Simulation summary

Task: estimate the HSE06 on r2SCAN geometries result for a Ga atom (neighbours O at 1.78, 1.84, 1.90 and 1.91 Å; nearest metal Ga at 2.92 Å; 4.43 Å from the defect) at an O vacancy (charge +1; the missing O was bonded to 3 Ga; nearest metals Ga at 1.5 Å, Ga at 1.9 Å, Ga at 2.2 Å, Ga at 3.2 Å and Ga at 3.6 Å) in amorphous Ga-Zn oxide (Ga:Zn = 5:1) (remark: a learned potential made the glass; this form is never the stable one in HSE06).
Answer: s-orbital spin population in the atom's PAW sphere 0.001 electrons, α minus β p-electron population in the atom's PAW sphere 0.002 electrons and d-projected spin population within the atomic PAW sphere 0.001 electrons